According to HSEsol, a sheet of InSbSe3 (on the lattice of BiSbSe3) has a theoretical smallest direct gap of 1.564 eV.